Simulation summary

## VFeH (P4/nmm)
r2SCAN meta-GGA results
cell volume per atom: 9.3 Å3/atom

## EuAuSi (I41md)
r2SCAN meta-GGA results
magnetic moment per atom: 0.00 μB/atom

## NdMo2Si2C (P4/mmm), no spin
GGA-PBE results
cell volume per atom: 16.1 Å3/atom

## nickel dichromate (NiCr2O7) (P21)
GGA-PBE results
cell volume per atom: 15.3 Å3/atom

## CoFeCrO4 (Imma)
r2SCAN+U results
largest atomic magnetic moment: 3.99 μB
saturation magnetic polarisation Js: 0.31 T
min(E_non-FM) − EFM: -75.1 meV per magnetic atom
experiment: CoFeCrO4 (spinel, Fd-3m): saturation moment per atom = 0.143 μB

## KTiF3 (Pnma), transition: Néel
r2SCAN+U fit to orders results
Néel temperature in the mean-field approximation from a fit to the energies of magnetic configurations: 28 K
Curie–Weiss temperature ΘCW from exchange parameters fitted to magnetic orderings: -30 K
magnon bandwidth from energy mapping: 7 meV
magnon speed from a fit to the energies of magnetic configurations: 3.6 km s⁻¹

## Mg2InSbTe2 (P3m1)
HSE06 hybrid DFT results
theoretical minimum direct band gap: 1.36 eV

## Te8Se (C2)
r2SCAN+rVV10 results
ΔEf: 0.00 eV atom⁻¹

## NaV2F6 (Pmn21)
r2SCAN meta-GGA results
largest atomic magnetic moment: 1.90 μB
saturation magnetic polarisation Js: 0.51 T
absolute DOS spin polarization at EF: 100 %
min(E_non-FM) − EFM: 4 meV per magnetic atom

## NaNi2AlO6 (C2/c)
r2SCAN+rVV10 results
magnetic moment per atom: 0.00 μB/atom

## Cs2GeIF5 (P-6)
r2SCAN meta-GGA results
ion-clamped dielectric constant (r²SCAN): 2.25

## beryllium carbide (Be2C) (Fm-3m)
r2SCAN+rVV10 results
compression modulus: 208 GPa